| formula | case | functional | remark | ¹¹⁵In quadrupole coupling C_Q (eQV_zz/h) [MHz] | asymmetry parameter η of the electric field gradient tensor |
|---|---|---|---|---|---|
| low-density amorphous InGaZnO4 (5.53 g/cm³) | In atom (bonded to 5 O; 3.25 Å from the defect) at an O vacancy (charge 0; the missing O was bonded to 2 In and 1 Ga; nearest metals In at 1.5 Å, In at 2.0 Å, Ga at 2.9 Å, Ga at 3.2 Å and In at 3.2 Å) | r2SCAN | such values missed their lab check, which had only other elements; a learned potential made the glass | -50 | 0.24 |